Relaxed structures from a DFT study of these cases:
- an O vacancy near the interface of amorphous SiO2 on amorphous InGaZnO4
- an O vacancy with added S near the interface of amorphous SiO2 on amorphous InGaZnO4

They can include metastable forms and reference structures, such as a clean host or a free molecule. Learned potentials proposed many of the starting structures, and made any amorphous part.

A periodic cell (Ga20In20O149SSi35Zn20, charge +5, net moment 1 μB), relaxed in r2SCAN:
245
Lattice="11 0 0 0 11 0 0 0 26.3236" pbc="T T T"
O 6.941 4.514 0.077
Si 9.338 10.042 0.085
O 7.647 9.978 0.208
O 4.637 10.27 0.243
Zn 8.93 2.059 0.336
O 9.871 0.49 0.427
Zn 0.519 5.8 0.379
O 6.75 1.898 0.459
O 4.661 3.771 0.545
O 1.597 7.465 0.511
Ga 6.264 0.147 0.643
O 2.048 2.493 0.597
O 1.972 10.344 0.744
In 5.479 5.798 0.937
O 9.645 5.987 1
O 6.743 7.45 1.18
O 10.029 9.02 1.169
Zn 3.023 3.894 1.732
Ga 0.912 8.807 1.768
O 9.223 3.197 1.904
In 8.728 7.537 1.92
In 1.81 1.024 2.031
O 1.143 4.793 2.071
Zn 4.514 9.501 2.424
O 6.034 10.902 2.443
Ga 10.734 3.727 2.718
O 4.346 5.482 2.683
O 2.655 8.527 2.798
Zn 7.866 2.538 2.977
O 10.948 7.601 3.124
O 0.658 10.368 3.077
O 3.202 2.585 3.166
O 3.452 10.998 3.219
O 6.092 3.02 3.252
O 0.602 2.226 3.406
Zn 0.864 6.002 3.621
Zn 3.691 7.083 3.6
O 8.197 8.648 3.672
Zn 7.426 10.405 3.696
In 4.973 1.347 3.769
Ga 5.548 4.655 3.856
O 7.025 5.772 3.923
O 8.527 1.01 4.034
O 5.121 8.374 4.137
Ga 2.202 9.931 4.052
O 10.302 4.686 4.349
In 10.572 0.722 4.491
Zn 6.839 7.561 4.735
Ga 2.329 2.354 4.781
O 2.394 6.195 4.834
In 9.98 8.306 4.823
O 6.221 0.155 5.175
O 1.675 0.665 5.252
In 8.424 5.092 5.319
O 4.755 4.816 5.542
O 4.097 2.115 5.6
O 2.31 9.116 5.67
Zn 5.191 9.492 5.721
O 7.219 3.439 5.83
O 10.336 10.071 5.818
O 1.727 3.651 5.984
O 8.591 7.104 5.954
In 7.809 1.421 6.106
Zn 10.796 3.772 6.1
O 10.005 1.994 6.164
Ga 1.944 7.436 6.183
Ga 3.041 4.931 6.264
O 0.158 7.257 6.29
Ga 5.581 3.67 6.777
O 6.138 8.092 6.93
In 1.597 10.61 7.043
Ga 4.301 1.07 7.077
O 4.232 10.267 7.173
O 9.389 4.908 7.335
O 2.932 6.448 7.398
Ga 9.882 6.788 7.539
O 5.847 1.915 7.587
Zn 9.664 10.179 7.618
O 7.741 10.768 7.69
O 3.767 3.918 7.887
O 6.275 4.998 8.015
Zn 5.197 6.708 8.004
Ga 7.296 8.949 8.037
O 2.728 1.185 8.098
Zn 10.303 1.913 8.172
O 8.409 2.318 8.277
O 0.091 0.172 8.424
O 9.128 8.366 8.415
O 1.923 9.074 8.513
Ga 2.367 2.893 8.608
Ga 7.888 4.105 8.564
O 0.575 3.339 8.787
Ga 6.944 1.234 9.001
O 0.221 6.388 8.962
In 3.992 9.616 9.155
In 2.163 7.141 9.391
O 4.237 7.597 9.431
Zn 4.9 3.985 9.641
Ga 10.775 4.764 9.688
O 5.225 0.191 9.858
O 6.613 3.142 9.87
O 6.958 8.919 9.85
Zn 1.044 10.078 9.945
O 8.912 4.852 9.966
O 3.189 2.948 10.337
O 7.688 0.528 10.569
In 8.937 9.008 10.627
O 2.778 10.361 10.839
O 4.176 5.308 10.976
O 6.432 6.31 11.015
O 10.522 10.25 11.01
Ga 6.379 10.204 11.123
In 3.756 1.143 11.205
O 1.688 7.924 11.341
O 0.51 4.841 11.404
O 9.714 2.35 11.516
Ga 8.142 5.649 11.465
In 7.632 2.433 11.563
Zn 1.944 3.558 11.734
O 9.181 7.15 11.729
S 5.089 6.231 11.769
Ga 10.675 0.854 11.93
O 1.376 1.631 12.098
O 5.698 1.778 12.172
O 5.032 9.363 12.21
O 7.792 9.648 12.412
In 0.372 6.801 12.513
O 7.854 4.274 12.63
Zn 10.276 3.772 12.714
In 2.879 9.209 12.689
O 3.717 0.857 13.382
Zn 8.623 8.14 13.45
O 10.052 0.072 13.556
O 2.482 3.849 13.622
Si 5.241 1.372 13.702
O 10.209 5.471 13.726
O 2.142 6.549 13.673
O 10.522 8.404 13.704
Zn 8.11 0.131 13.779
Ga 5.702 9.303 13.945
O 1.46 10.248 13.903
O 6.197 0.09 14.108
In 1.856 1.609 14.194
O 8.274 2.055 14.246
O 10.914 2.686 14.265
Si 10.932 9.865 14.279
Si 2.626 5.237 14.37
O 7.011 8.122 14.542
In 6.972 3.79 14.59
O 5.349 2.615 14.669
O 4.017 9.034 14.689
O 6.359 5.621 15.041
Si 9.597 2.454 15.156
Si 9.846 5.431 15.305
O 9.056 3.99 15.607
O 8.776 6.606 15.631
Si 7.147 6.866 15.636
O 3.46 5.399 15.683
O 10.417 9.943 15.812
O 2.201 1.873 16.121
O 0.236 5.468 16.114
Si 3.997 9.479 16.301
O 9.827 1.451 16.371
O 5.391 10.301 16.45
O 7.946 10.664 16.536
O 2.72 10.357 16.689
Si 9.54 10.895 16.799
O 6.63 7.316 17.07
O 4.481 3.525 17.151
Si 3.665 4.892 17.243
O 4.145 8.189 17.228
Si 2.483 0.857 17.33
Si 6.55 10.995 17.346
O 6.305 1.599 17.428
Si 0.647 5.386 17.707
O 2.15 4.788 17.799
Si 5.288 7.333 18
Si 5.001 2.329 18.1
O 4.598 5.881 18.106
O 3.816 1.237 18.18
O 1.251 0.842 18.347
O 0.588 6.905 18.25
O 9.94 10.634 18.316
O 10.575 4.428 18.427
O 6.564 10.393 18.834
Si 10.899 0.634 19.185
O 10.036 1.991 19.322
O 5.806 7.942 19.402
O 5.405 2.952 19.53
O 2.598 8.023 19.594
Si 1.137 7.333 19.714
Si 10.337 3.509 19.753
Si 5.908 9.475 19.993
O 4.364 9.843 20.315
O 3.165 4.016 20.431
O 0.162 8.376 20.467
O 0.249 0.01 20.61
O 0.688 3.457 20.627
O 9.095 4.107 20.614
O 1.29 5.967 20.551
Si 4.727 3.779 20.74
O 5.363 5.263 20.929
Si 3.33 8.731 20.865
Si 1.783 4.532 21.079
Si 0.621 9.649 21.382
O 6.716 9.661 21.361
O 4.032 7.547 21.733
O 2.198 9.499 21.718
O 4.893 2.942 22.108
Si 5.035 6.337 22.096
Si 8.787 3.935 22.192
O 7.509 2.997 22.445
O 6.45 6.974 22.498
O 1.926 4.685 22.679
O 8.895 7.984 22.832
O 10.874 9.688 22.792
Si 6.77 10.33 22.85
O 6.095 0.794 22.902
O 10.157 3.395 22.862
Si 6.115 2.389 23.001
O 8.515 5.354 22.967
O 8.359 10.553 23.142
Si 7.865 6.82 23.209
O 4.397 5.5 23.358
Si 9.445 9.396 23.42
Si 2.95 4.972 23.881
O 6.068 9.419 23.974
Si 10.564 3.399 24.421
O 5.855 2.866 24.539
O 0.71 2.285 24.666
O 3.002 3.575 24.719
O 2.411 6.207 24.817
O 7.635 6.842 24.838
O 2.873 8.999 25.046
O 9.668 9.309 25.016
O 2.951 0.826 25.1
O 9.105 3.14 25.149
O 10.897 4.87 25.08
Si 2.2 2.284 25.304
In 8.753 5.211 25.641
In 6.306 8.354 25.639
Si 2.815 7.503 25.708
Si 3.097 10.391 25.868
Si 5.984 3.212 26.096
O 4.369 7.266 26.226

A periodic cell (Ga20In20O149SSi35Zn20, charge +6), relaxed in r2SCAN:
245
Lattice="11 0 0 0 11 0 0 0 26.3236" pbc="T T T"
O 6.9 4.407 0.004
Si 9.392 10.016 0.091
O 6.7 1.769 0.288
Zn 0.625 5.628 0.288
O 7.73 9.931 0.257
O 4.542 10.19 0.342
Zn 8.747 2.016 0.389
O 4.606 3.637 0.535
Ga 6.226 0.038 0.612
O 9.922 0.489 0.556
O 1.929 2.304 0.55
O 1.676 7.334 0.604
O 1.842 10.215 0.682
In 5.447 5.643 0.912
O 9.742 5.832 0.92
O 10.13 8.967 1.1
O 6.776 7.296 1.298
In 0.824 0.82 1.54
Zn 2.908 3.562 1.735
In 8.919 7.42 1.799
Ga 0.952 8.673 1.821
O 9.161 3.143 1.912
O 1.137 4.67 2.019
Zn 4.378 9.623 2.414
O 6.07 10.816 2.415
O 4.322 5.607 2.633
Ga 10.71 3.649 2.688
O 2.583 8.618 2.833
Zn 7.847 2.549 3.127
O 6.027 2.904 3.069
O 10.863 7.499 3.137
O 0.553 10.306 3.091
O 0.613 2.108 3.235
O 3.457 0.148 3.294
Zn 6.482 7.332 3.438
O 3.466 3.111 3.523
O 8.127 8.466 3.478
Zn 0.848 5.894 3.553
Zn 3.545 7.108 3.578
Zn 7.52 10.307 3.616
In 5.103 1.237 3.841
Ga 5.161 4.391 3.762
O 8.585 0.934 3.902
O 6.836 5.497 3.878
O 5.008 8.4 4.02
Ga 2.174 10.1 4.055
O 10.305 4.598 4.31
In 10.615 0.671 4.522
Ga 2.478 2.314 4.848
O 2.317 6.159 4.816
In 9.724 8.191 4.818
In 8.365 4.891 5.173
O 6.325 10.982 5.152
O 1.697 0.668 5.324
O 7.271 3.093 5.542
O 4.785 4.792 5.586
O 2.18 9.107 5.625
O 9.7 10.076 5.641
O 4.255 2.022 5.742
Zn 5.276 9.377 5.712
In 7.976 1.136 6.04
O 1.791 3.591 6.05
O 10.078 1.928 6.119
Zn 10.855 3.725 6.125
O 8.409 6.86 6.072
Ga 1.777 7.408 6.087
Ga 3.088 4.907 6.375
O 10.976 7.452 6.353
Ga 5.678 3.417 6.561
Zn 6.507 6.434 6.818
O 6.015 8.185 7.105
O 9.438 4.741 7.196
O 4.241 10.188 7.247
In 1.894 10.526 7.171
Ga 4.407 0.993 7.284
O 2.681 6.433 7.373
Ga 9.768 6.651 7.536
O 5.967 1.837 7.646
O 6.573 4.746 7.649
Zn 9.75 9.907 7.557
O 7.792 10.75 7.754
O 3.793 3.926 7.96
Zn 10.47 1.699 8.095
O 2.806 1.181 8.235
Ga 7.201 9.021 8.172
O 8.618 2.239 8.278
O 0.174 10.924 8.272
Ga 8.057 3.983 8.481
O 8.963 8.291 8.493
O 2.187 8.987 8.647
Ga 2.401 2.908 8.664
O 0.589 3.216 8.807
O 0.086 6.213 8.842
Ga 7.179 1.241 8.962
In 1.997 6.979 9.252
In 4.172 9.472 9.344
Zn 4.987 3.861 9.586
Ga 10.784 4.625 9.717
O 6.726 3.112 9.824
O 8.928 4.831 9.929
O 4.243 7.365 9.852
O 6.646 9.108 9.939
O 4.981 0.255 10.046
Zn 1.066 9.637 10.175
O 3.231 2.948 10.403
O 6.35 6.228 10.387
O 7.774 0.503 10.527
In 8.712 9.232 10.665
O 4.219 5.258 10.919
O 10.462 10.29 10.901
S 4.984 6.597 11.003
O 1.355 7.783 11.04
O 2.747 10.046 11.11
In 3.321 1.031 11.223
O 0.672 4.877 11.344
Ga 7.983 5.722 11.286
Ga 6.238 10.548 11.346
O 9.804 2.435 11.53
In 7.736 2.507 11.57
Zn 2.524 4.196 11.69
O 8.951 7.243 11.695
Ga 10.661 0.845 11.867
O 1.373 1.534 12.124
O 6.058 1.374 12.242
In 0.197 6.87 12.414
O 7.586 4.422 12.491
O 5.043 9.402 12.453
O 7.712 9.808 12.514
Zn 10.736 3.726 12.69
In 2.956 9.154 13.042
O 3.765 0.939 13.334
Zn 8.515 8.203 13.431
O 10.042 0.125 13.528
O 2.487 4.399 13.584
O 2.236 7.08 13.623
O 10.44 8.457 13.643
Si 5.303 1.376 13.709
O 10.278 5.472 13.674
Zn 8.063 0.265 13.825
O 1.416 10.237 14.059
In 1.829 1.471 14.199
O 8.325 2.188 14.163
Ga 5.732 9.404 14.167
O 0.018 2.702 14.315
Si 10.842 9.893 14.287
O 5.355 2.798 14.388
Si 2.683 5.744 14.372
O 6.174 0.183 14.454
In 6.998 3.931 14.497
O 7.044 8.212 14.678
O 4.051 9.165 14.952
Si 9.633 2.524 15.123
O 6.383 5.697 15.148
Si 9.907 5.491 15.265
O 9.126 4.058 15.575
O 8.829 6.65 15.616
O 3.471 5.792 15.724
Si 7.203 6.928 15.728
O 10.252 9.944 15.79
O 2.434 1.902 16.015
O 0.3 5.579 16.076
O 9.791 1.485 16.319
Si 4.002 9.581 16.565
O 5.375 10.393 16.774
O 7.922 10.731 16.771
Si 9.521 10.953 16.84
O 4.54 3.685 16.998
O 2.713 10.447 16.951
Si 3.722 5.053 17.202
O 6.69 7.377 17.168
Si 2.539 1.036 17.358
O 4.157 8.242 17.413
O 6.333 1.738 17.511
Si 6.559 0.128 17.579
O 2.208 4.847 17.743
Si 0.704 5.45 17.675
Si 5.024 2.55 18.058
Si 5.352 7.395 18.108
O 3.826 1.486 18.237
O 4.659 5.937 18.176
O 1.232 1.238 18.255
O 0.668 6.953 18.26
O 10.097 10.729 18.304
O 10.62 4.495 18.395
O 6.58 10.589 19.101
Si 10.975 0.808 19.152
O 9.998 2.081 19.363
O 5.402 3.268 19.448
O 5.88 8.03 19.495
Si 10.348 3.607 19.74
O 2.639 7.974 19.731
Si 1.128 7.393 19.75
Si 5.901 9.542 20.136
O 0.164 8.525 20.378
O 4.339 9.867 20.413
O 0.476 0.157 20.521
O 3.173 4.312 20.454
O 0.714 3.526 20.598
O 9.121 4.234 20.616
Si 4.725 3.976 20.721
O 1.125 6.067 20.669
Si 3.327 8.745 20.985
Si 1.74 4.644 21.106
O 5.444 5.398 21.056
Si 0.639 9.771 21.317
O 6.633 9.588 21.564
O 2.162 9.503 21.803
O 4.056 7.619 21.912
O 4.845 2.995 22.001
Si 8.763 3.969 22.169
Si 5.035 6.39 22.263
O 7.447 3.072 22.388
O 10.76 9.876 22.643
O 1.868 4.681 22.717
O 10.09 3.312 22.826
O 6.409 7.006 22.839
O 6.025 0.841 22.851
Si 6.049 2.439 22.915
O 8.886 8.045 22.909
O 8.534 5.369 23.034
Si 6.696 10.384 22.98
O 8.283 10.623 23.247
Si 7.919 6.845 23.335
O 4.34 5.465 23.431
Si 9.427 9.504 23.4
Si 2.905 4.884 23.915
O 6.029 9.611 24.241
Si 10.532 3.229 24.371
O 5.756 2.897 24.452
O 0.676 2.099 24.587
O 2.947 3.452 24.699
O 2.377 6.061 24.942
O 10.9 4.678 25.046
O 7.804 6.863 24.985
O 9.808 9.48 24.975
O 2.926 0.696 25.072
O 9.091 2.957 25.131
O 2.877 8.875 25.072
Si 2.161 2.146 25.247
In 8.771 5.043 25.619
In 6.324 8.248 25.689
Si 2.848 7.394 25.757
Si 3.045 10.285 25.883
Si 5.913 3.117 26.023
O 4.438 7.164 26.178

A periodic cell (Ga20In20O149SSi35Zn20, charge +4), relaxed in r2SCAN:
245
Lattice="11 0 0 0 11 0 0 0 26.3236" pbc="T T T"
O 6.926 4.511 0.094
Si 9.328 10.034 0.091
O 7.636 9.969 0.201
O 4.648 10.263 0.207
O 9.852 0.488 0.413
O 6.733 1.889 0.449
Zn 8.917 2.064 0.364
Zn 0.502 5.792 0.417
O 4.642 3.768 0.544
O 1.581 7.461 0.518
O 2.04 2.483 0.61
Ga 6.255 0.138 0.651
O 1.987 10.341 0.757
In 5.457 5.792 0.961
O 9.626 5.995 1.004
O 6.723 7.442 1.175
O 10.014 9.019 1.182
Zn 3.013 3.885 1.76
Ga 0.904 8.791 1.801
O 9.219 3.211 1.918
In 8.704 7.534 1.932
In 1.825 1.008 2.055
O 1.136 4.789 2.095
O 6.026 10.874 2.447
Zn 4.525 9.466 2.497
Ga 10.735 3.713 2.749
O 4.33 5.466 2.703
O 2.645 8.507 2.822
Zn 7.859 2.562 3.004
O 10.935 7.58 3.126
O 0.66 10.354 3.082
O 3.181 2.543 3.164
O 6.067 3.014 3.217
O 3.456 10.965 3.264
O 0.596 2.203 3.418
Zn 0.859 5.993 3.672
Zn 3.67 7.061 3.652
O 8.162 8.623 3.669
Zn 7.445 10.4 3.702
In 4.978 1.331 3.779
Ga 5.553 4.642 3.87
O 7.027 5.759 3.93
O 8.523 1.022 4.013
Ga 2.185 9.911 4.089
O 5.111 8.344 4.166
O 10.312 4.674 4.369
In 10.563 0.71 4.512
Ga 2.318 2.315 4.8
Zn 6.838 7.539 4.793
In 9.946 8.273 4.824
O 2.385 6.19 4.881
O 6.235 0.14 5.172
O 1.647 0.629 5.288
In 8.428 5.073 5.344
O 4.755 4.791 5.548
O 4.082 2.087 5.584
O 2.257 9.086 5.699
Zn 5.197 9.498 5.73
O 7.223 3.412 5.782
O 10.142 10.072 5.756
O 1.736 3.621 5.999
O 8.581 7.069 5.966
In 7.828 1.405 6.106
Zn 10.809 3.773 6.149
O 9.998 1.996 6.175
Ga 3.05 4.904 6.292
O 0.13 7.26 6.286
Ga 1.919 7.416 6.271
Ga 5.621 3.698 6.804
O 6.207 8.142 6.904
Ga 4.322 1.103 7.089
O 4.185 10.296 7.136
In 1.694 10.595 7.119
O 9.445 4.893 7.348
O 2.826 6.353 7.447
O 5.893 1.919 7.552
Ga 9.92 6.778 7.581
Zn 9.721 10.17 7.617
O 7.773 10.812 7.707
O 3.83 3.894 7.904
O 6.422 5.051 7.904
Ga 7.34 9.004 8.026
O 2.768 1.203 8.125
Zn 5.468 6.725 8.128
Zn 10.329 1.888 8.188
O 8.437 2.336 8.324
O 0.133 0.154 8.404
O 9.149 8.372 8.415
O 1.961 8.977 8.526
Ga 2.393 2.903 8.635
Ga 7.921 4.112 8.579
O 0.594 3.344 8.81
Ga 6.947 1.251 8.997
O 0.246 6.398 8.994
In 3.999 9.639 9.137
O 4.356 7.668 9.297
In 2.353 6.969 9.465
Ga 10.757 4.782 9.692
O 5.225 0.216 9.838
Zn 4.838 4.031 9.778
O 6.98 8.944 9.837
O 6.571 3.196 9.85
O 8.88 4.896 9.981
Zn 1.072 9.771 10.051
O 3.211 2.901 10.361
O 7.679 0.562 10.572
In 8.94 8.989 10.627
O 3.761 5.466 10.706
O 6.187 6.186 10.938
O 2.808 10.287 10.868
O 10.514 10.261 10.947
Ga 6.385 10.228 11.105
In 3.725 1.091 11.247
O 1.619 7.937 11.279
O 0.494 4.84 11.412
Ga 7.922 5.689 11.407
O 9.715 2.359 11.483
In 7.623 2.47 11.533
Zn 1.982 3.61 11.707
O 9.06 7.131 11.722
S 4.782 6.158 11.791
Ga 10.708 0.869 11.855
O 1.405 1.639 12.073
O 5.703 1.8 12.173
O 5.063 9.447 12.226
O 7.806 9.676 12.405
In 0.345 6.786 12.479
O 7.876 4.296 12.613
Zn 10.227 3.803 12.685
In 2.936 9.055 12.687
O 3.735 0.899 13.422
Zn 8.603 8.133 13.428
O 10.109 0.098 13.499
O 2.517 3.887 13.589
O 2.201 6.601 13.595
O 10.507 8.41 13.636
Zn 8.148 0.175 13.688
Si 5.266 1.407 13.709
O 10.221 5.495 13.733
Ga 5.741 9.356 13.945
O 1.5 10.184 13.857
O 6.237 0.138 14.129
In 1.854 1.628 14.165
O 8.295 2.078 14.208
O 10.926 2.722 14.238
Si 10.956 9.863 14.212
Si 2.742 5.292 14.276
In 6.981 3.838 14.536
O 7.028 8.156 14.558
O 5.379 2.65 14.68
O 4.063 9.025 14.695
Si 9.609 2.474 15.124
O 6.37 5.65 15.071
Si 9.849 5.448 15.305
O 9.06 4.003 15.592
O 3.486 5.45 15.646
O 8.786 6.625 15.646
Si 7.161 6.899 15.646
O 10.412 9.946 15.744
O 2.175 1.878 16.102
O 0.225 5.49 16.128
O 9.84 1.456 16.331
Si 4.015 9.494 16.293
O 5.402 10.324 16.454
O 7.959 10.668 16.555
O 2.733 10.372 16.67
Si 9.559 10.897 16.753
O 4.49 3.551 17.122
O 6.645 7.361 17.08
Si 3.683 4.925 17.201
O 4.151 8.221 17.25
Si 6.564 0.013 17.348
Si 2.493 0.871 17.305
O 6.324 1.619 17.427
Si 0.659 5.392 17.701
O 2.173 4.819 17.769
Si 5.299 7.357 17.999
O 3.83 1.261 18.144
Si 5.012 2.356 18.07
O 4.616 5.9 18.082
O 0.586 6.904 18.266
O 9.993 10.626 18.262
O 1.289 0.855 18.359
O 10.608 4.418 18.437
O 6.553 10.414 18.84
Si 10.919 0.625 19.158
O 10.047 1.977 19.305
O 5.806 7.954 19.414
O 5.403 2.975 19.508
O 2.593 8.018 19.61
Si 1.135 7.321 19.729
Si 10.348 3.492 19.75
Si 5.902 9.49 19.996
O 4.356 9.848 20.326
O 3.156 3.999 20.435
O 0.157 8.356 20.489
O 0.686 3.434 20.645
O 9.102 4.085 20.612
O 1.289 5.95 20.556
O 0.241 10.99 20.587
Si 4.723 3.78 20.73
O 5.341 5.27 20.925
Si 3.324 8.735 20.876
Si 1.779 4.515 21.087
Si 0.611 9.645 21.383
O 6.714 9.681 21.362
O 4.023 7.553 21.75
O 2.188 9.504 21.724
O 4.905 2.936 22.092
Si 5.024 6.337 22.102
Si 8.79 3.931 22.192
O 7.514 2.989 22.448
O 6.444 6.969 22.491
O 1.922 4.677 22.686
O 8.885 7.984 22.836
O 10.859 9.699 22.79
O 6.09 0.795 22.931
O 10.154 3.4 22.878
O 8.509 5.358 22.947
Si 6.763 10.329 22.86
Si 6.116 2.393 23.007
Si 7.855 6.817 23.21
O 8.35 10.552 23.159
O 4.388 5.495 23.361
Si 9.437 9.395 23.43
Si 2.941 4.968 23.89
O 6.062 9.395 23.961
Si 10.552 3.401 24.441
O 5.848 2.89 24.536
O 0.698 2.286 24.68
O 2.99 3.571 24.727
O 2.398 6.209 24.814
O 7.619 6.832 24.836
O 9.668 9.299 25.022
O 2.938 0.823 25.101
O 10.886 4.869 25.101
O 2.858 8.995 25.051
O 9.092 3.139 25.163
Si 2.189 2.281 25.32
In 6.278 8.352 25.646
In 8.735 5.209 25.659
Si 2.797 7.5 25.716
Si 3.097 10.388 25.872
Si 5.97 3.211 26.102
O 4.351 7.254 26.229

A periodic cell (Ga20In20O149SSi35Zn20, charge +5, net moment 1 μB), relaxed in r2SCAN:
245
Lattice="11 0 0 0 11 0 0 0 26.3236" pbc="T T T"
Si 9.391 10.046 0.101
O 7.726 9.969 0.249
O 6.71 1.8 0.321
Zn 0.615 5.65 0.309
O 4.58 10.201 0.323
Zn 8.753 2.06 0.455
O 4.608 3.659 0.544
O 9.926 0.517 0.565
O 1.95 2.328 0.565
O 1.67 7.355 0.583
Ga 6.241 0.075 0.657
O 1.867 10.239 0.684
In 5.462 5.668 0.928
O 9.73 5.875 0.889
O 10.127 8.992 1.104
O 6.779 7.331 1.303
In 0.841 0.836 1.55
Zn 2.907 3.605 1.758
In 8.923 7.441 1.821
Ga 0.954 8.683 1.831
O 9.137 3.195 1.966
O 1.129 4.7 2.034
Zn 4.394 9.619 2.432
O 6.08 10.812 2.444
O 4.31 5.613 2.631
Ga 10.71 3.671 2.717
O 2.594 8.623 2.828
O 6.015 2.905 3.07
O 10.87 7.511 3.129
O 0.562 10.318 3.088
O 0.599 2.119 3.231
Zn 7.844 2.594 3.211
O 3.465 0.153 3.285
O 3.454 3.14 3.542
Zn 6.498 7.346 3.468
O 8.139 8.488 3.5
Zn 0.856 5.913 3.599
Zn 3.55 7.115 3.601
Zn 7.533 10.327 3.663
Ga 5.17 4.404 3.76
O 6.861 5.5 3.826
O 8.589 0.957 3.943
In 5.104 1.242 3.863
O 5.014 8.405 4.035
Ga 2.18 10.11 4.055
O 10.331 4.624 4.339
In 10.622 0.69 4.539
In 9.745 8.2 4.837
Ga 2.494 2.34 4.882
O 2.333 6.185 4.854
In 8.376 4.937 5.18
O 6.332 10.997 5.176
O 1.709 0.688 5.32
O 7.278 3.138 5.535
O 4.81 4.831 5.578
O 2.165 9.118 5.624
O 4.262 2.04 5.744
Zn 5.279 9.391 5.724
O 9.763 10.08 5.664
In 7.975 1.187 6.085
O 10.103 1.95 6.145
O 1.814 3.61 6.096
O 8.398 6.886 6.089
Zn 10.869 3.755 6.163
Ga 1.792 7.428 6.154
Ga 3.111 4.948 6.373
O 10.982 7.408 6.35
Ga 5.674 3.457 6.583
Zn 6.513 6.457 6.862
O 5.991 8.205 7.136
O 9.458 4.775 7.234
O 4.222 10.217 7.231
In 1.905 10.549 7.166
Ga 4.423 1.02 7.296
O 2.681 6.426 7.425
O 6.003 1.846 7.615
Ga 9.771 6.684 7.574
Zn 9.753 9.945 7.581
O 6.59 4.762 7.677
O 7.802 10.764 7.764
O 3.868 3.928 7.928
Zn 10.485 1.725 8.124
O 2.812 1.219 8.227
Ga 7.205 9.038 8.178
O 8.617 2.238 8.278
O 0.2 10.941 8.315
Ga 8.08 3.991 8.495
O 8.966 8.313 8.503
Ga 2.42 2.962 8.621
O 2.185 8.961 8.614
O 0.604 3.264 8.796
O 0.073 6.312 8.937
Ga 7.16 1.249 8.986
In 2.028 6.992 9.343
In 4.192 9.491 9.322
Zn 5.012 3.894 9.594
Ga 10.807 4.667 9.722
O 6.736 3.106 9.832
O 4.28 7.371 9.881
O 6.64 9.121 9.941
O 5.036 0.308 9.986
O 8.949 4.811 9.958
Zn 1.067 9.725 10.082
O 3.24 3.004 10.372
O 6.397 6.249 10.39
O 7.804 0.505 10.538
In 8.718 9.232 10.671
O 10.483 10.262 10.942
O 4.288 5.266 10.974
S 5.039 6.617 11.026
O 2.763 10.135 10.983
In 3.346 1.089 11.177
O 1.502 7.877 11.199
Ga 8.012 5.718 11.302
Ga 6.239 10.559 11.32
O 0.688 4.918 11.359
O 9.821 2.435 11.537
In 7.758 2.507 11.577
Zn 2.543 4.24 11.672
O 8.979 7.24 11.709
Ga 10.666 0.838 11.875
O 1.371 1.553 12.106
O 6.068 1.381 12.239
In 0.197 6.885 12.427
O 4.982 9.404 12.377
O 7.578 4.42 12.5
O 7.676 9.789 12.517
Zn 10.779 3.715 12.687
In 2.863 9.066 12.866
O 3.76 0.973 13.289
Zn 8.495 8.197 13.436
O 10.021 0.116 13.535
O 2.49 4.312 13.586
Si 5.295 1.367 13.695
O 10.276 5.454 13.674
O 2.187 6.994 13.666
O 10.413 8.443 13.682
Zn 8.033 0.239 13.827
O 1.411 10.214 13.98
Ga 5.666 9.372 14.089
In 1.843 1.46 14.165
O 8.312 2.163 14.155
O 0.012 2.685 14.323
Si 10.845 9.889 14.278
O 6.13 0.142 14.425
O 5.356 2.765 14.422
Si 2.654 5.659 14.382
In 6.989 3.911 14.487
O 6.977 8.174 14.635
O 3.993 9.125 14.875
Si 9.618 2.507 15.112
O 6.333 5.659 15.153
Si 9.876 5.474 15.251
O 9.099 4.04 15.563
O 8.784 6.63 15.581
O 3.44 5.711 15.735
Si 7.155 6.904 15.695
O 10.308 9.965 15.804
O 2.4 1.847 16.01
O 0.253 5.555 16.092
O 9.757 1.489 16.332
Si 3.967 9.516 16.488
O 5.345 10.321 16.727
O 7.907 10.697 16.697
Si 9.504 10.946 16.823
O 2.687 10.381 16.915
O 4.483 3.626 17.029
O 6.667 7.35 17.147
Si 3.684 5.003 17.218
Si 2.508 0.962 17.339
O 4.124 8.177 17.343
Si 6.533 0.07 17.508
O 6.289 1.679 17.468
Si 0.666 5.434 17.684
O 2.168 4.827 17.767
Si 4.987 2.473 18.054
Si 5.319 7.358 18.07
O 1.201 1.155 18.242
O 3.793 1.404 18.23
O 4.638 5.895 18.171
O 0.637 6.943 18.258
O 10.017 10.72 18.314
O 10.586 4.489 18.422
O 6.582 10.537 19.032
Si 10.937 0.773 19.15
O 9.99 2.067 19.374
O 5.388 3.17 19.452
O 5.837 8.001 19.459
Si 1.128 7.378 19.737
O 2.63 7.982 19.693
Si 10.331 3.59 19.761
Si 5.9 9.517 20.088
O 3.162 4.229 20.435
O 0.161 8.491 20.393
O 4.344 9.86 20.39
O 0.433 0.122 20.523
O 0.695 3.513 20.619
O 9.107 4.211 20.648
O 1.164 6.046 20.644
Si 4.717 3.912 20.71
O 5.419 5.349 21.011
Si 3.332 8.734 20.952
Si 1.749 4.617 21.098
Si 0.639 9.744 21.321
O 6.655 9.585 21.502
O 2.174 9.494 21.778
O 4.056 7.59 21.861
O 4.846 2.967 22.016
Si 8.763 3.955 22.205
Si 5.042 6.364 22.211
O 7.444 3.064 22.428
O 1.892 4.681 22.705
O 6.438 6.98 22.721
O 10.792 9.837 22.668
O 6.037 0.815 22.841
Si 6.046 2.412 22.935
O 10.091 3.3 22.859
O 8.902 8.03 22.921
Si 6.714 10.355 22.934
O 8.543 5.36 23.068
O 8.301 10.609 23.193
Si 7.906 6.844 23.324
O 4.365 5.463 23.408
Si 9.437 9.494 23.404
Si 2.923 4.905 23.906
O 6.055 9.538 24.163
Si 10.546 3.239 24.404
O 5.741 2.854 24.472
O 0.696 2.114 24.608
O 2.957 3.482 24.706
O 2.396 6.101 24.903
O 7.74 6.869 24.964
O 9.793 9.505 24.982
O 2.954 0.725 25.082
O 10.919 4.696 25.051
O 2.895 8.903 25.071
O 9.112 2.971 25.175
Si 2.183 2.172 25.266
In 8.765 5.071 25.601
Si 2.853 7.417 25.75
In 6.311 8.289 25.715
Si 3.069 10.309 25.887
Si 5.911 3.131 26.036
O 4.436 7.181 26.187
O 6.894 4.43 26.302
